DFT results

We ran ωB97M-V//ωB97X-D3(BJ) on the dissociation of gaseous In(SiH₃)₃ into In(SiH₃)₂ and SiH₃ (remark: not checked against measurements) and found that its 0 K bond dissociation energy is 2.64 eV.